Relaxed structures from a DFT study of the aqueous cleavage of the Ta-N bond of TaO(OH)2-NHTaO(OH)2 (a cluster model of the oxidised surface of a nitride of Ta) by HO2⁻ (keeping its O-O bond); 3 further explicit waters

They can include metastable forms and fragments. Learned potentials proposed many of the starting structures.

The products' complex (12 H, 1 N, 11 O and 2 Ta atoms, charge -1, singlet), relaxed in B3LYP-D4 in a continuum of water:
26
pbc="F F F"
O 0.729 -2.359 3.687
Ta 0.504 -1.099 2.462
O 0.361 0.666 3.416
O -1.395 -1.06 2.007
N 0.577 -2.335 0.544
Ta -0.01 1.423 -0.565
O -0.292 2.68 -1.806
O 0.001 2.309 1.16
O -1.793 0.593 -0.2
O -0.92 -0.829 -2.359
O 0.255 -0.33 -1.666
O 2.253 -0.537 1.806
O -1.006 1.279 -4.079
O 1.968 1.087 -0.424
H -0.424 0.798 3.97
H -1.653 -0.48 1.249
H 0.481 -1.7 -0.268
H 0.133 1.819 2.007
H -2.027 -0.057 -0.89
H -0.179 -3.022 0.479
H 2.269 0.052 1.011
H -0.784 1.898 -3.34
H -1.893 1.539 -4.37
H -1.03 -0.158 -3.087
H 2.416 0.658 -1.168
H 1.46 -2.838 0.426

An intermediate (12 H, 1 N, 11 O and 2 Ta atoms, charge -1, singlet), relaxed in B3LYP-D4 in a continuum of water:
26
pbc="F F F"
O 1.763 -1.63 -2.931
Ta 0.645 -1.28 -1.615
O -0.856 -2.545 -1.415
O -0.647 0.036 -2.447
N 1.298 0.542 -0.608
Ta 0.198 1.399 1.243
O 0.05 3.021 0.136
O -1.406 1.732 2.399
O -1.578 0.841 -0.07
O 1.166 2.216 2.768
O 2.103 1.719 1.738
O 1.548 -2.12 -0.028
O 0.198 -0.51 1.781
O -2.192 -1.634 0.893
H -0.9 -3.389 -1.889
H -0.303 0.768 -2.98
H 1.347 1.308 -1.285
H -1.224 2.033 3.3
H 0.756 -1.162 1.298
H 2.261 0.407 -0.286
H 2.503 -2.012 0.093
H -1.842 -2.105 0.105
H -0.178 3.084 -0.801
H -1.985 -0.011 0.237
H -1.379 -1.389 1.391
H -1.348 0.678 -1.025

An intermediate (12 H, 1 N, 11 O and 2 Ta atoms, charge -1, singlet), relaxed in B3LYP-D4 in a continuum of water:
26
pbc="F F F"
O 1.739 -1.305 -2.897
Ta 0.629 -1.587 -1.543
O -0.272 -3.257 -2.172
O -0.95 -0.402 -2.087
N 1.159 0.29 -0.388
Ta 0.233 1.535 1.254
O 0.505 3.101 0.091
O -1.362 2.298 2.212
O -1.488 1.207 -0.159
O 1.236 2.2 2.828
O 2.118 1.496 1.872
O 1.863 -2.46 -0.259
O -0.252 -0.288 2.006
O -0.899 -2.008 0.205
H -0.026 -3.583 -3.049
H -0.836 0.088 -2.915
H 1.261 0.982 -1.138
H -1.188 2.678 3.085
H -0.884 -0.276 2.74
H 2.119 0.124 -0.075
H 1.63 -2.553 0.676
H -0.714 -1.364 0.964
H -0.144 3.441 -0.54
H -2.314 0.945 0.275
H -1.825 -1.872 -0.045
H -1.339 0.571 -0.941

An intermediate (12 H, 1 N, 11 O and 2 Ta atoms, charge -1, singlet), relaxed in B3LYP-D4 in a continuum of water:
26
pbc="F F F"
O 1.318 -1.91 1.302
Ta 1.715 -0.176 1.268
O 2.919 -0.161 -0.313
O 3.236 0.293 2.439
N 0.415 0.909 -0.117
Ta -0.963 -0.191 -1.579
O -1.615 -1.13 -3.211
O -0.979 1.579 -2.467
O -0.994 -1.658 -0.229
O -3.005 -0.153 -1.248
O -2.459 0.774 -0.266
O 0.386 0.453 2.62
O 0.787 -0.813 -2.293
O -2.168 -0.55 1.954
H 3.275 0.661 -0.683
H 3.088 0.318 3.396
H 0.995 1.508 -0.711
H -0.905 2.437 -2.029
H 1.581 -0.641 -1.751
H -0.192 1.548 0.402
H 0.291 1.397 2.816
H -1.815 -1.22 1.319
H -0.912 -1.484 -3.776
H -2.49 0.304 0.642
H -1.338 -0.142 2.299
H -0.17 -1.951 0.215

An intermediate (12 H, 1 N, 11 O and 2 Ta atoms, charge -1, singlet), relaxed in B3LYP-D4 in a continuum of water:
26
pbc="F F F"
O -1.146 1.638 -1.052
Ta -1.927 0.78 1.068
O -3.132 -0.127 -0.215
O -2.632 0.141 2.57
N -0.501 -0.91 0.684
Ta 1.313 -1.133 -0.618
O 2.681 -1.118 -2.017
O 0.018 -0.488 -2.029
O 0.828 -3.027 -0.673
O 3.472 -0.906 1.498
O 2.627 -1.827 0.78
O -2.752 2.582 1.104
O -0.144 1.561 1.714
O 1.748 0.596 0.181
H -2.972 -0.08 -1.168
H -0.153 2.509 1.91
H -0.111 -1.104 1.615
H 0.272 -0.469 -2.963
H 0.534 -3.598 0.051
H -1.102 -1.716 0.491
H -2.534 3.226 0.414
H 2.601 -0.737 -2.903
H -0.697 0.883 -1.537
H 3.07 -0.04 1.235
H -0.459 2.313 -0.937
H 1.099 1.05 0.799

An intermediate (12 H, 1 N, 11 O and 2 Ta atoms, charge -1, singlet), relaxed in B3LYP-D4 in a continuum of water:
26
pbc="F F F"
O 1.807 2.075 -1.174
Ta 1.743 0.104 -1.292
O 1.319 0.169 -3.198
O 3.657 -0.202 -1.658
N -0.425 0.414 -0.688
Ta -1.658 -0.353 1.017
O -2.426 -1.095 2.681
O -3.201 -0.917 -0.097
O -0.966 -2.166 0.364
O 0.235 -0.408 2.112
O -0.48 0.863 2.143
O 2.196 0.136 0.744
O -2.73 1.356 0.916
O 1.22 -1.729 -1.038
H 1.351 0.969 -3.742
H 4.295 -0.339 -0.942
H -0.928 0.025 -1.494
H -3.905 -0.258 -0.197
H -2.336 2.112 1.375
H -0.611 1.418 -0.738
H 2.582 0.956 1.085
H 1.356 2.656 -0.547
H -2.028 -0.943 3.55
H -1.597 -2.648 -0.189
H 0.41 -2.005 -0.518
H 1.12 -0.193 1.525

An intermediate (12 H, 1 N, 11 O and 2 Ta atoms, charge -1, singlet), relaxed in B3LYP-D4 in a continuum of water:
26
pbc="F F F"
O 2.285 2.363 -1.903
Ta 0.982 1.556 -1.016
O -0.676 2.682 -1.123
O 1.229 2.05 0.846
N 1.849 -0.347 -0.322
Ta 0.786 -1.823 1.022
O 2.241 -2.719 1.499
O -0.518 -2.675 2.248
O 0.299 -2.799 -0.62
O -1.245 -0.666 0.264
O -1.799 -0.925 -1.035
O 0.785 -0.164 2.21
O 0.081 0.33 -2.354
O -2.236 1.672 0.824
H -1.087 2.82 -1.99
H 1.019 1.331 1.507
H 2.155 -0.903 -1.127
H 2.711 -0.105 0.178
H -0.49 -2.491 -1.1
H -1.138 -0.45 -1.635
H -1.771 2.158 0.091
H 0.181 -0.181 2.966
H 0.607 -0.32 -2.843
H -1.643 0.227 0.535
H -3.18 1.718 0.611
H -1.427 -2.34 2.264

An intermediate (12 H, 1 N, 11 O and 2 Ta atoms, charge -1, singlet), relaxed in B3LYP-D4 in a continuum of water:
26
pbc="F F F"
O -3.296 -0.671 1.026
Ta -1.525 -1.237 0.416
O -0.519 -0.659 1.967
O -2.24 -1.354 -1.434
N -1.002 0.875 -0.204
Ta 0.955 1.928 -0.494
O 0.294 3.57 -0.569
O 0.78 1.305 -2.358
O 1.091 1.473 1.494
O 2.749 -0.499 0.885
O 2.084 -0.28 -0.375
O 0.199 -1.96 -0.41
O 2.879 2.443 -0.576
O -1.92 -3.065 1.083
H 0.07 0.134 1.962
H -1.719 -1.156 -2.224
H -1.544 1.077 -1.048
H 1.358 -1.01 -0.397
H 1.262 2.203 2.107
H -4.118 -0.708 0.517
H 2.288 0.185 1.44
H 0.148 -2.412 -1.264
H 3.557 1.758 -0.48
H -1.446 1.439 0.529
H 0.856 0.37 -2.596
H -1.239 -3.749 1.002

The products' complex (12 H, 1 N, 11 O and 2 Ta atoms, charge -1, singlet), relaxed in B3LYP-D4 in a continuum of water:
26
pbc="F F F"
O -2.617 -0.032 2.616
Ta -0.694 0.067 2.24
O -0.328 1.179 3.815
O -0.821 1.466 0.943
N -1.09 -1.222 0.34
Ta 0.345 0.88 -2.728
O -0.874 1.685 -1.688
O 0.231 1.894 -4.409
O 2.079 1.726 -2.307
O 2.287 -0.339 -0.683
O 1.157 -0.64 -1.54
O 1.261 -0.16 1.766
O -0.527 -1.728 3.087
O -0.568 -0.733 -3.422
H 0.55 1.556 3.971
H -0.841 1.556 -0.051
H -1.188 -2.219 0.544
H 0.832 1.729 -5.151
H -3.062 -0.769 3.059
H -0.324 -1.12 -0.345
H 1.866 -0.23 0.221
H 2.557 1.229 -1.611
H 1.765 -0.838 2.239
H 0.065 -2.423 2.768
H -0.113 -1.579 -3.537
H -1.948 -0.935 -0.139
